DFT results

IrSi$_{3}$P$_{3}$ (P2$_{1}$, No. 4) / r²SCAN + SOC / undoped carriers of each sign (900 K): 1.6e+16 per cm³
Ca$_{6}$Ge$_{2}$NF (Fm$\bar{3}$m, No. 225) / r²SCAN + SOC (remark: The undoped crystal's own electrons and holes change the coefficient by 10 μV/K or more up to 10¹⁸ per cm³ at 600 K and up to 10¹⁹ at 900 K, and the second set's often at heavier doping and lower temperature too. Those values hang on the gap, and on giving electrons and holes the same relaxation time. r2SCAN usually makes a gap too narrow. HSE06 gives these bands a gap of 0.66 eV) / undoped carriers of each sign (300 K): 2.2e+15 per cm³ / undoped carriers of each sign (600 K): 3.8e+17 per cm³ / undoped carriers of each sign (900 K): 3.1e+18 per cm³
Cu$_{2}$CdGeTeSe$_{3}$ (Cm, No. 8) / HSE06 + SOC / undoped carriers of each sign (600 K): 9.6e+15 per cm³ / undoped carriers of each sign (900 K): 2.4e+17 per cm³
tetragonal InTe (I4/mcm, No. 140) / r²SCAN + SOC (remark: The undoped crystal's own electrons and holes change the coefficient by 10 μV/K or more up to 10¹⁹ per cm³ at 300 K, up to 10²⁰ at 600 K and up to 10²⁰ at 900 K, and the second set's often at heavier doping and lower temperature too. Those values, of which some even have their sign reversed, hang on the overlap, and on giving electrons and holes the same relaxation time. r2SCAN can close a real gap. HSE06 gives these bands a gap of 0.15 eV) / undoped carriers of each sign (300 K): 1.2e+19 per cm³ / undoped carriers of each sign (600 K): 2.8e+19 per cm³ / undoped carriers of each sign (900 K): 5.2e+19 per cm³
ThNiSn (F$\bar{4}$3m, No. 216) / HSE06 + SOC / undoped carriers of each sign (300 K): 4.1e+17 per cm³ / undoped carriers of each sign (600 K): 9e+18 per cm³ / undoped carriers of each sign (900 K): 3.6e+19 per cm³
BiInS$_{2}$ (R$\bar{3}$m, No. 166) / r²SCAN + SOC (remark: The undoped crystal's own electrons and holes change the coefficient by 10 μV/K or more up to 10²¹ per cm³ at 300 K, up to 10²¹ at 600 K and up to 10²¹ at 900 K, and the second set's often at heavier doping and lower temperature too. Those values, of which some even have their sign reversed, hang on the overlap, and on giving electrons and holes the same relaxation time. r2SCAN can close a real gap. HSE06 gives these bands no gap) / undoped carriers of each sign (300 K): 3.1e+21 per cm³ / undoped carriers of each sign (600 K): 3.1e+21 per cm³ / undoped carriers of each sign (900 K): 3.1e+21 per cm³
CdSnAsP (R3m, No. 160) / HSE06 + SOC / undoped carriers of each sign (300 K): 4.9e+18 per cm³ / undoped carriers of each sign (600 K): 1.6e+19 per cm³ / undoped carriers of each sign (900 K): 3e+19 per cm³
Si$_{2}$Se (Cmcm, No. 63) / HSE06 + SOC / undoped carriers of each sign (300 K): 9.3e+14 per cm³ / undoped carriers of each sign (600 K): 3e+17 per cm³ / undoped carriers of each sign (900 K): 2.6e+18 per cm³
SrBiS$_{2}$F (P4/nmm, No. 129) / r²SCAN + SOC (remark: The undoped crystal's own electrons and holes change the coefficient by 10 μV/K or more up to 10¹⁸ per cm³ at 600 K and up to 10¹⁹ at 900 K, and the second set's often at heavier doping and lower temperature too. Those values, of which some even have their sign reversed, hang on the gap, and on giving electrons and holes the same relaxation time. r2SCAN usually makes a gap too narrow. HSE06 gives these bands a gap of 0.70 eV) / undoped carriers of each sign (300 K): 2.3e+15 per cm³ / undoped carriers of each sign (600 K): 6.7e+17 per cm³ / undoped carriers of each sign (900 K): 5.5e+18 per cm³
LaAgSnTe$_{3}$ (P2$_{1}$/m, No. 11) / r²SCAN + SOC (remark: The undoped crystal's own electrons and holes change the coefficient by 10 μV/K or more up to 10¹⁸ per cm³ at 900 K, and the second set's often at heavier doping and lower temperature too. Those values hang on the gap, and on giving electrons and holes the same relaxation time. r2SCAN usually makes a gap too narrow. HSE06 gives these bands a gap of 1.10 eV) / undoped carriers of each sign (600 K): 6.1e+15 per cm³ / undoped carriers of each sign (900 K): 3e+17 per cm³
LaMg$_{3}$Sb$_{3}$ (R$\bar{3}$, No. 148) / HSE06 + SOC / undoped carriers of each sign (600 K): 5.9e+15 per cm³ / undoped carriers of each sign (900 K): 2.7e+17 per cm³
Zr$_{2}$Pd$_{2}$AlSb (I$\bar{4}$2d, No. 122) / r²SCAN + SOC (remark: The undoped crystal's own electrons and holes change the coefficient by 10 μV/K or more up to 10¹⁹ per cm³ at 600 K and up to 10²⁰ at 900 K, and the second set's often at heavier doping and lower temperature too. Those values, of which some even have their sign reversed, hang on the gap, and on giving electrons and holes the same relaxation time. HSE06 gives these bands a gap of 0.79 eV) / undoped carriers of each sign (600 K): 4.9e+17 per cm³ / undoped carriers of each sign (900 K): 8.4e+18 per cm³